DFT results

Calculations on a neutral W-on-Ta antisite in TaWMoP3 (space group Amm2) (30-atom cell) with PBEsol yield a mean outward displacement of first-shell atoms from the defect site of -0.023 angstrom and a maximum host-atom displacement of 0.026 angstrom.

With PBEsol, we obtain for the V_{In}× defect (site 3 of 4) in ordered In₀.₈Al₀.₂As₀.₄Sb₀.₆ (space group Cm) (simulation box of 30 atoms) a mean outward displacement of first-shell atoms from the defect site of -0.556 angstrom and a maximum host-atom displacement of 0.612 angstrom.

Calculations on the V_{Si}× defect (site 2 of 10) in SnGeSi₁₀ (space group Cm) (simulation box of 36 atoms) with r2SCAN yield a mean outward displacement of first-shell atoms from the defect site of -0.418 angstrom and a maximum host-atom displacement of 1.883 angstrom.

With rev-vdW-DF2, we obtain for a neutral Re-on-Sn antisite (site 1 of 2) in MoReSn2S8 (space group Pmm2) (24-atom cell) a mean outward displacement of first-shell atoms from the defect site of -0.206 angstrom and a maximum host-atom displacement of 0.352 angstrom.

Calculations on the W_{Te}× defect (next to 3 Mo) in ordered W₀.₅Mo₀.₅Se₁.₅Te₀.₅ (space group P3m1) (simulation box of 36 atoms) with rev-vdW-DF2 yield a mean outward displacement of first-shell atoms from the defect site of -0.141 angstrom and a maximum host-atom displacement of 0.142 angstrom.

With r2SCAN, we obtain for the V_{Nb}× defect in A15 Nb₃Pt (simulation box of 32 atoms) a mean outward displacement of first-shell atoms from the defect site of -0.029 angstrom and a maximum host-atom displacement of 0.096 angstrom.

With r2SCAN+D3(BJ), we obtain for the V_{W}× defect (site 2 of 3) in NbW₃S₈ (space group Pmm2) (simulation box of 24 atoms) a mean outward displacement of first-shell atoms from the defect site of 0.040 angstrom and a maximum host-atom displacement of 0.113 angstrom.

With r2SCAN+D3(BJ), we obtain for the Nb_{W}× defect (next to 3 S and 3 Se) in NbWS₃Se (space group P1) (simulation box of 24 atoms) a mean outward displacement of first-shell atoms from the defect site of 0.039 angstrom and a maximum host-atom displacement of 0.074 angstrom.